r2SCAN+rVV10 gives the (001) surface plane of ThCr2Ge2C [P4/mmm] a surface energy of 1.72 J/m2. r²SCAN gives the (101) surface plane of barium bismuth tantalate [I4/mmm] a surface energy of 0.99 J/m2. GGA-PBEsol gives the (110) surface plane of α-PbO2-type germanium(IV) oxide a surface energy of 1.28 J/m2. r²SCAN predicts that the (10-12) surface of MnCoGe [P63mc] has a surface energy of 1.29 J/m2. GGA-PBEsol gives the (110) surface of MgZr8 [Cmcm] a surface energy of 1.66 J/m2. r²SCAN gives the (001) surface plane of ZrVAl [I4/mmm] a surface energy of 1.67 J/m2. GGA-PBEsol predicts that the (010) surface plane of YRhO3 [Pnma] (remark: may be polar) has a surface energy of 1.94 J/m2. r²SCAN predicts that the (110) surface of Ca2Al2O5 [Ima2] (remark: may be polar) has a surface energy of 2.32 J/m2. r²SCAN predicts that the (321) surface plane of bcc elemental potassium has a surface energy of 0.13 J/m2. Experiment gives K (bcc, Im-3m) a mean surface energy of 0.149 J/m². r2SCAN+rVV10 gives the (103) surface plane of AgCd2AlTe4 [I-4] a surface energy of 0.48 J/m2. r2SCAN+rVV10 gives the (112) surface of Cu2GaTe3 [Imm2] a surface energy of 0.55 J/m2. r²SCAN gives the (201) surface plane of SmPdSn [Pnma] a surface energy of 1.16 J/m2.